DFT results

## BiRe on a HfSiO4 substrate
r2SCAN results
remark: a learned potential made the glass
work function of the parted electrode: 3.964 eV
unrelaxed work of separation: 0.117 J/m²

## crystalline Ta3VN4 on amorphous ZrO2 with 4.5 O/nm² between them
r2SCAN results
remark: a learned potential made the glass
work function of the parted electrode: 6.043 eV

## largely disordered CdMo on amorphous Al2O3 with 2 O/nm² between them
r2SCAN results
remark: a learned potential made the glass
work function of the parted electrode: 4.531 eV
unrelaxed work of separation: 1.795 J/m²

## crystalline PdZn on a HfSiO4 substrate
r2SCAN results
remark: a learned potential made the glass
work function of the parted electrode: 4.698 eV
unrelaxed work of separation: 0.507 J/m²

## RuZr on a HfO2 substrate
r2SCAN results
remark: a learned potential made the glass
work function of the parted electrode: 3.449 eV
unrelaxed work of separation: 3.096 J/m²

## crystalline Hf3AlC4 on a ZrO2 substrate, interfacial oxygen 2 nm⁻²
r2SCAN results
remark: a learned potential made the glass
work function of the parted electrode: 4.678 eV
unrelaxed work of separation: 4.599 J/m²

## largely disordered BePt on a ZrO2 substrate, interfacial oxygen 7 nm⁻²
r2SCAN results
remark: a learned potential made the glass
work function of the parted electrode: 5.272 eV

## Co3Zr on a ZrO2 substrate
r2SCAN results
remark: a learned potential made the glass
work function of the parted electrode: 3.739 eV
unrelaxed work of separation: 3.151 J/m²

## largely disordered Mg3Mo on a HfO2 substrate, interfacial oxygen 4.5 nm⁻²
r2SCAN results
remark: a learned potential made the glass
work function of the parted electrode: 3.613 eV

## crystalline Mo3VN4 on a ZrO2 substrate, interfacial oxygen 2 nm⁻²
r2SCAN results
remark: a learned potential made the glass
work function of the parted electrode: 4.850 eV
unrelaxed work of separation: 3.251 J/m²

## Cr3Mo on a HfO2 substrate
r2SCAN results
remark: a learned potential made the glass
work function of the parted electrode: 3.982 eV
unrelaxed work of separation: 2.851 J/m²

## largely disordered PtY on a HfO2 substrate
r2SCAN results
remark: a learned potential made the glass
work function of the parted electrode: 3.084 eV
unrelaxed work of separation: 3.883 J/m²

## PbSi3 on a HfO2 substrate
r2SCAN results
remark: a learned potential made the glass
work function of the parted electrode: 4.301 eV
unrelaxed work of separation: 1.103 J/m²

## Ir3Mo on a ZrO2 substrate
r2SCAN results
remark: a learned potential made the glass
work function of the parted electrode: 4.705 eV
unrelaxed work of separation: 2.513 J/m²

## largely disordered Hf3Be on a HfO2 substrate, interfacial oxygen 7 nm⁻²
r2SCAN results
remark: a learned potential made the glass
work function of the parted electrode: 3.797 eV

## crystalline Ir3Au on amorphous Al2O3
r2SCAN results
remark: a learned potential made the glass
work function of the parted electrode: 5.484 eV
unrelaxed work of separation: 0.996 J/m²

## largely disordered AgNi on amorphous ZrO2 with 7 O/nm² between them
r2SCAN results
remark: a learned potential made the glass
work function of the parted electrode: 5.542 eV

## crystalline VW on a HfSiO4 substrate, interfacial oxygen 7 nm⁻²
r2SCAN results
remark: a learned potential made the glass
work function of the parted electrode: 5.338 eV
unrelaxed work of separation: 1.501 J/m²

## Ni3Au on an Al2O3 substrate
r2SCAN results
remark: a learned potential made the glass
work function of the parted electrode: 4.706 eV
unrelaxed work of separation: 0.852 J/m²

## crystalline HfVN2 on an Al2O3 substrate
r2SCAN results
remark: a learned potential made the glass
work function of the parted electrode: 2.735 eV
unrelaxed work of separation: 1.635 J/m²

## crystalline TaZrN2 on amorphous HfSiO4 with 4.5 O/nm² between them
r2SCAN results
remark: a learned potential made the glass
work function of the parted electrode: 5.001 eV

## V3Cr on amorphous ZrO2
r2SCAN results
remark: a learned potential made the glass
work function of the parted electrode: 3.920 eV
unrelaxed work of separation: 3.426 J/m²

## largely disordered Ba3Ni on a HfO2 substrate, interfacial oxygen 4.5 nm⁻²
r2SCAN results
remark: a learned potential made the glass
work function of the parted electrode: 2.564 eV

## crystalline Ta3MoC4 on a ZrO2 substrate, interfacial oxygen 4.5 nm⁻²
r2SCAN results
remark: a learned potential made the glass
work function of the parted electrode: 6.710 eV